{"formula": "H interstitial in amorphous In-Ga-Zn-O (In:Ga:Zn = 1:3:2)", "xc": "HSE", "remark": "a learned potential made the glass; probably too shallow; leaves out levels buried in the valence band", "standard deviation over sites of the occupied Kohn-Sham level of H, charge -1 [eV]": 0.20}
{"formula": "clean Si-Co-Si trilayer-terminated CoSi₂(111)", "case": "C atom (bonded to O and 2 C, and to Si of the surface) of intact adsorbed acetone, surface concentration Γ = 0.91 nm⁻²", "xc": "PBEsol ΔSCF on r2SCAN+rVV10 geometries", "remark": "its lab check passed, but had no case like this; a bond of the surface opens", "C 1s binding energy (referenced to the Fermi level, calibrated to one measured line) [eV]": 285.26}
{"formula": "a-In–Ga–Zn–O with cation ratio In:Ga:Zn = 1:1:2", "case": "O atom (bonded to 1 In, 1 Ga and 1 Zn; to 2 In, 1 Ga and 1 Zn without the defect; 2.41 Å from the defect) at an O vacancy (charge +2; the missing O was bonded to 2 In and 1 Ga; nearest metals In at 2.2 Å, Ga at 2.5 Å, In at 2.5 Å, Zn at 3.4 Å and In at 3.9 Å)", "xc": "r²SCAN", "remark": "such values missed their lab check; a learned potential made the glass; includes a lasting rearrangement of the glass", "¹⁷O quadrupole coupling C_Q (eQV_zz/h) [MHz]": 4.68, "EFG tensor asymmetry": 0.07}
{"formula": "an isolated pair of neutral Si and Os atoms", "case": "lowest electronic state found, spin-unrestricted", "xc": "scalar-relativistic r2SCAN", "remark": "spin-contaminated, so the true ground state's may differ", "net number of unpaired electrons at 1.3 Å": 0.00}